Simulation summary

r²SCAN predicts that a neutral fluorine-site vacancy (V_F) (site 1 of 2) in CaIrO3-type NaZnF3 (30-atom cell) (remark: doubtful) has a net spin moment of the cell of 1 μB.
r²SCAN+D3(BJ) predicts that KOsOBr4 (space group C2/m, no. 12) has a formation energy of -1.09 eV/atom.
HSE predicts that CdHgZn2Se4 (space group P1, no. 1) has a calculated widest gap near the Fermi level of 1.206 eV and a calculated gap between filled and empty levels of 1.206 eV.
r²SCAN predicts that Ti8C4O3 (space group C2/m, no. 12) has a lattice constant a of 8.569 Å, a lattice constant b of 8.603 Å and a lattice constant c of 6.043 Å.